| Formula | Space group | System | Theory | Result |
|---|---|---|---|---|
| ordered Cd0.5Zn0.5S (11-20) | R3m | 11.8-Å-thick slab | HSE06@PBE | calculated smallest direct gap 2.809 eV |
| Y2AlSi2 (100) | Immm | 12.2-Å-thick slab | GGA-PBE | work function 3.58 eV |